DFT results

Compound & Space group & Case & Theory & Result \\
\hline
TaVWSi$_6$(010) surface & Fmm2, No. 42 & thickness t = 4.0 Å & PET-MAD-S 1.6 (machine-learned potential) & surface energy γ 1.9 J m⁻² \\
La2Hf3O9 & I23 & In substituting for Hf, 1 in 6 & vdW-DF-cx & calculated largest E$_g$ near the Fermi energy 2.671 eV; calculated energy of the lowest unoccupied state relative to the highest occupied state 0.146 eV \\